{"compound": "GaNbRhRu", "space_group": "F-43m", "method": "r2SCAN", "heat of formation [eV atom⁻¹]": -0.54}
{"compound": "MnPdSi2Y", "space_group": "I-4m2", "method": "r2SCAN", "number of electrons in occupied 4d states per Y atom": 2.2, "occupied Y 4d band centre relative to E_F [eV]": -2.83, "number of electrons in occupied 3d states per Mn atom": 5.6, "occupied Mn 3d band centre relative to E_F [eV]": -3.11, "number of electrons in occupied 4d states per Pd atom": 9.3, "occupied Pd 4d band centre relative to E_F [eV]": -4.16}
{"compound": "AgMgO4P", "space_group": "P-1", "method": "r2SCAN", "ΔE_hull [meV per atom]": 0.0, "E_coh [eV atom⁻¹]": 5.01, "density [g cm⁻³]": 4.64}
{"compound": "Mo2S4V", "space_group": "C2/c", "method": "r2SCAN", "first-order pressure coefficient of the electronic gap [meV/GPa]": -37.9, "calculated change in band gap per unit volumetric strain [eV]": 3.78, "calculated dE_g^dir/d ln V [eV]": 3.70, "fractional change in magnetic moment per fractional change in volume": 0.81, "bulk modulus under hydrostatic loading [GPa]": 99.8}
{"compound": "CaInLaSn", "space_group": "Pmmm", "method": "r2SCAN", "average Bader charge of Ca [e]": 1.30, "average Bader charge of La [e]": 1.22, "average Bader charge of In [e]": -1.06, "average Bader charge of Sn [e]": -1.47}
{"compound": "F6PdTc", "space_group": "R-3", "method": "r2SCAN", "site-projected magnetic moment of Pd [μB]": -1.38, "site-projected magnetic moment of Tc [μB]": 1.66}
{"compound": "F2Nd2OSe", "space_group": "P63/m", "method": "r2SCAN", "average Bader charge of Nd [e]": 2.19, "average Bader charge of O [e]": -1.39, "average Bader charge of Se [e]": -1.33, "average Bader charge of F [e]": -0.83}
{"compound": "ammonium dihydrogen phosphate", "space_group": "I-42d", "method": "r2SCAN shifted to the HSE06 gap", "n(0)": 1.52, "clamped-ion dielectric permittivity ε(∞)": 2.30, "index of refraction at 589 nm": 1.52, "birefringence in the long-wavelength limit": 0.061, "birefringence Δn at 589 nm": 0.062, "V_d": 86, "lab value": "refractive index 1.525, size of the birefringence 0.0454 (single crystal, at 589 nm, negative uniaxial)"}
{"compound": "Ba2Se5TeZn", "space_group": "Cmc21", "method": "HSE06", "calculated smallest direct band-gap energy E_g,dir [eV]": 0.82, "calculated band gap in the presence of spin-orbit coupling [eV]": 0.68, "calculated E_g^dir (with SOC) [eV]": 0.70}
{"compound": "CaSrZn", "space_group": "P4/nmm", "method": "r2SCAN", "real part of the dielectric function at 633 nm": -11, "ε″(633 nm)": 7.2}
{"compound": "Ca10Ge3Pt7", "space_group": "P63/mcm", "method": "r2SCAN", "plasmonic figure of merit −ε′/ε″ at 633 nm": 0.40, "opaque-surface solar absorptance α_sol [%]": 47, "visible light transmittance of a 10 nm film [%]": 38, "bandwidth of hyperbolic dispersion [eV]": 0.00, "⟨ε_2^inter⟩ (800–2500 nm)": 32}
{"compound": "LaIrIn4Ga", "space_group": "P4/mmm", "method": "r2SCAN", "resistivity–mean free path product along the worst axis [×10⁻¹⁶ Ω m²]": 22.8}
{"compound": "C11H14O2S", "space_group": "P21", "method": "r2SCAN+rVV10", "conduction-band effective mass [m0]": 1.90}
{"compound": "ZrTi2Al4", "space_group": "I4/mmm", "method": "r2SCAN", "colour parameter L*": 77, "CIE a*": -2, "colour coordinate b*": 7, "CIELAB chroma C*": 8}
{"compound": "CoSiTb", "space_group": "Pnma", "method": "r2SCAN", "resistivity–mean free path product along the worst axis [×10⁻¹⁶ Ω m²]": 27.7}
{"compound": "Hg4Te3S", "space_group": "R3m", "method": "r2SCAN+rVV10", "bulk elastic modulus [GPa]": 46}